Simulation summary

When CdSbO2F in P2_1/m is calculated with r²SCAN+rVV10, the ΔEf is -1.75 eV/atom.
We ran r2SCAN meta-GGA on Hf2NbZn6 in P6/mmm and found that its ΔEf is -0.21 eV/atom.
When In2SnS5 in P1 is calculated with r²SCAN+rVV10, the ΔEf is -0.51 eV/atom.
We ran r2SCAN meta-GGA on Sc2ZrZn3 in P-3m1 and found that its ΔEf is -0.36 eV/atom.
We ran r2SCAN meta-GGA on Ti3BTe in P2_1/m and found that its ΔEf is -0.62 eV/atom.
We ran r2SCAN meta-GGA on LiTaIr2 in Fm-3m and found that its ΔEf is -0.68 eV/atom.
We ran r²SCAN+U on Ba2Mn(AsO4)2 in P-1 and found that its ΔEf is -2.29 eV/atom.
We ran r2SCAN meta-GGA on Ca2MgPd4Si3 in P-4m2 and found that its ΔEf is -0.77 eV/atom.
We ran r²SCAN+U on Ac6PuO12 in R-3 and found that its ΔEf is -3.57 eV/atom.
When K4BeO3 in P-1 is calculated with r2SCAN meta-GGA, the ΔEf is -1.72 eV/atom.
When YHfB4 in P6/mmm is calculated with r2SCAN meta-GGA, the ΔEf is -0.86 eV/atom.
We ran r²SCAN+rVV10 on Rb2HfI2Cl4 in I4/mmm and found that its ΔEf is -2.02 eV/atom.
We ran r²SCAN+rVV10 on LiTlBiCl5 in C2/c and found that its ΔEf is -1.43 eV/atom.
When C9H18N4O2 in P-1 is calculated with r²SCAN+rVV10, the ΔEf is -0.26 eV/atom.
When Ta3O8 in Pmma is calculated with r2SCAN meta-GGA, the ΔEf is -2.86 eV/atom.
When SrNiRuGe2 in I-4m2 is calculated with r2SCAN meta-GGA, the ΔEf is -0.54 eV/atom.